First-principles data

the CH₃CCH/Mo(111) adsorption system was studied in detailed balance with unit sticking on rev-vdW-DF2 (remark: this method missed its lab check on binding energies), where its log10 k_des (s⁻¹) at 200 °C equals -16.4, its log10 k_des (s⁻¹) at 300 °C equals -10.5 and its log10 k_des (s⁻¹) at 400 °C equals -6.3.